First-principles data

Ru4Al3Ge (No. 47)
functional: r²SCAN
modulus of elasticity in shear: 118 GPa
modulus of elasticity in tension: 303 GPa

Ca7H12F2 (C2/m)
functional: r²SCAN
modulus of elasticity in shear: 36 GPa
modulus of elasticity in tension: 87 GPa

Na7EuBe8SiO4(AsO4)7 (No. 5)
functional: r²SCAN
modulus of elasticity in shear: 40 GPa
modulus of elasticity in tension: 101 GPa

Cs3YIr2Te6 (No. 12)
functional: r²SCAN
modulus of elasticity in shear: 17 GPa
modulus of elasticity in tension: 44 GPa